Computed values

Calculations on MoSbF₆ (R3̄) (at the lattice parameters of MoBiF₆) with PBEsol+DMFT yield a calculated E_gap of 2.21 eV.

With DFT (PBEsol), we obtain for Co2ZrSi2 (I4/mmm) (+1.5% biaxial strain in the (100) plane) a cell volume per atom of 13.4 A^3/atom.

With hybrid DFT (HSE06), we obtain for NaAg₂AlF₆ (Fm3̄m) a lattice constant a of 8.001 Å, a density ρ of 4.925 g/cc, a mean nearest-neighbour distance of 2.050 Å, a minimum first-shell distance around F of 1.806 Å and a maximum first-shell F–neighbour separation r_max of 1.806 Å.

With WC, we obtain for Co₇Sn (Fm3̄m) (at the lattice parameters of Pd₇Sn) a net spin moment of 1.51 μB per atom.

With PBEsol+DMFT, we obtain for SrCuSe₂ (Cmcm) ((001) in-plane biaxial strain of +2.4%, no out-of-plane cell relaxation) a largest paramagnetic-state d-shell local moment at long times of 0.005 μB, a largest instantaneous d-shell moment m_inst of 0.421 μB and a quasiparticle mass enhancement 1/Z of 1.006.

Calculations on Nb₂Co₄Si₃ (P3̄m1) with DFT-LDA yield an E_form of -0.36 eV per atom.

With DFT (PBEsol), we obtain for Ba₂Cu₂HfS₅ (C2/m) a bulk modulus K of 62 GPa.

With r2SCAN+rVV10, we obtain for PtCu6Al7 (P2/m) a near-Fermi-level density of states (DOS, window half-width ≈ 0.4 eV) of 0.247 states/eV per atom.